Formula; System; Theory; Remark; Isotropic ⁶⁷Zn hyperfine coupling a [MHz]; Axial ⁶⁷Zn hyperfine coupling b (A∥ = a + 2b) [MHz]
monoclinic gallium oxide; Zn incorporated on the Ga sublattice next to F incorporated on the O sublattice (Zn_Ga–F_O), charge +1, spin 1/2, on the Ga site with 4 O at a mean 1.84 Å and the O site with 3 Ga at a mean 1.91 Å, about C1 symmetry, nucleus: Zn with 3 O at 1.86 to 1.96 Å and 1 F at 2.02 Å, part of the defect, 1.96 Å from the atom with the most spin; DD-PBE0 on HSE06 geometries; the isotropic part lacks core polarization; -11.6; -0.99
zinc oxide (ZnO); Sn incorporated on the Zn sublattice next to Ag incorporated on the Zn sublattice (Sn_Zn–Ag_Zn), charge +2, spin 1/2, about C1 symmetry, nucleus: Zn with 4 O at 1.94 to 2.00 Å, 3.05 Å from the atom with the most spin; HSE06; the isotropic part lacks core polarization; -9.43; -1.34